DFT results

Task: estimate the r²SCAN result for La7Zn (Fm-3m).
Answer: E_f -0.02 eV atom⁻¹

Task: estimate the r²SCAN+U result for BaCuO2 (P6_3/mmc).
Answer: Cu quadrupolar coupling constant C_Q (absolute value) 104 MHz, highest Cu NQR frequency 52.3 MHz, EFG V_zz (O) -7.04 ×10²¹ V/m², η of the EFG at O 0.64, O quadrupolar coupling constant C_Q (absolute value) 4.36 MHz and highest O NQR frequency 1.22 MHz

Q: What does r²SCAN give for La2Cu2AsO2Te (P4mm)?
A: The width of the hyperbolic region is 0.57 eV and the average interband dielectric loss factor ε″ over the 800–2500 nm band is 6.2.

Task: estimate the r²SCAN+U result for CsFeP2O7 (P21/c).
Answer: effective hole mass 14° away from the [101] direction 5.1 mₑ and effective hole mass 19° away from the [10−1] direction 25 mₑ

Q: What does r²SCAN+rVV10 give for BaZrBi2 (R-3m)?
A: The L* is 67, the CIE 1976 a* coordinate is -1, the b* value is -4 and the colour coordinate C* (CIELAB) is 4.

Task: estimate the r²SCAN+U shifted to the HSE06 gap result for Cd2MnNbO6 (C2/m).
Answer: direct absorption edge (α = 1 μm⁻¹) 2.97 eV, calculated onset energy in excess of the band gap E_g 0.29 eV, direct absorption edge (α = 10 μm⁻¹) 4.10 eV, direct absorption coefficient at 589 nm 0.00 per μm and ideal PCE at 0.5 μm absorber thickness (direct transitions only) 4.2 %

Task: estimate the r²SCAN result for PtCu4Au (Pmmm).
Answer: abs. cross section per particle volume (small sphere in water, 400–700 nm) 21 μm²/μm³ and abs. cross section per particle volume (small sphere in water, 700–1350 nm) 4.1 μm²/μm³

Task: estimate the r²SCAN result for CdBeS2 (I-42d).
Answer: EFG V_zz (S) 1.27 ×10²¹ V/m², η of the EFG at S 0.66, S quadrupolar coupling constant C_Q (absolute value) 2.12 MHz and highest S NQR frequency 1.14 MHz